Computed values

When orthorhombic FeLi2O3 (Cmc21) is calculated with PBEsol0 (remark: doubtful: the step to a band edge, which was taken from another method's bands, may not hold here), the calculated smallest direct gap is 3.019 eV.
We ran LDA (VWN) on tetragonal Al3PAs2 (I-4m2) and found that its calculated smallest direct gap is 1.748 eV.
We ran DFT (PBE) on GaAs (uniaxially strained by +1.5% along [110]) (remark: doubtful: the gap is so narrow that the bands may be crossed or inverted) and found that its calculated smallest direct gap is 0.082 eV. In experiments on unstrained GaAs (F-43m), the band gap is 1.42 eV (300 K, bulk).
We ran DFT (PBE) on trigonal In6P5As (P3m1) and found that its calculated smallest direct gap is 0.176 eV.